Simulation summary

Task: estimate the r2SCAN+U result for triclinic Ba2CaYCo8O14 (space group P1, #1).
Answer: formation energy -1.94 eV/atom

Task: estimate the r2SCAN+U+rVV10 result for Cs2SnVBr6 (space group Fm-3m).
Answer: formation energy -1.45 eV/atom

Q: What does DFT-r2SCAN give for FrOCN (space group Ima2)?
A: The formation energy is -1.04 eV/atom.

Q: What does DFT-r2SCAN give for orthorhombic HfNi2B4 (space group Immm, #71)?
A: The formation energy is -0.49 eV/atom.

Q: What does r2SCAN+U+rVV10 give for rhombohedral Rb2AgMoBr6 (space group R-3m, #166)?
A: The formation energy is -1.26 eV/atom.

Q: What does DFT-r2SCAN give for orthorhombic Ca3Y3Ge4 (space group Amm2, #38)?
A: The formation energy is -0.79 eV/atom.

Task: estimate the r2SCAN+rVV10 result for tetragonal Sr2Ag3AuSb4 (space group P-4m2, #115).
Answer: formation energy -0.49 eV/atom

Q: What does r2SCAN+rVV10 give for monoclinic La6PtAs2Se3 (space group C2/m, #12)?
A: The formation energy is -1.95 eV/atom.

Task: estimate the DFT-r2SCAN result for K3NpF8 (space group I4/mmm).
Answer: formation energy -3.41 eV/atom

Task: estimate the DFT-r2SCAN result for CaIr2Sb2 (space group P4/nmm).
Answer: formation energy -0.54 eV/atom

Task: estimate the r2SCAN+rVV10 result for hexagonal Pb(SeH)I (space group P6_3mc, #186).
Answer: formation energy -0.39 eV/atom

Task: estimate the DFT-r2SCAN result for CoPdSb (space group P4/nmm).
Answer: formation energy -0.10 eV/atom

Task: estimate the DFT-r2SCAN result for Pd2Pt8Sb (space group C2/m).
Answer: formation energy -0.08 eV/atom

Q: What does DFT-r2SCAN give for Sc5Mg (space group Cm)?
A: The formation energy is 0.01 eV/atom.

Q: What does DFT-r2SCAN give for monoclinic Hf2Mn7 (space group C2, #5)?
A: The formation energy is -0.06 eV/atom.

Task: estimate the DFT-r2SCAN result for orthorhombic VPd6Au5 (space group Cmmm, #65).
Answer: formation energy -0.17 eV/atom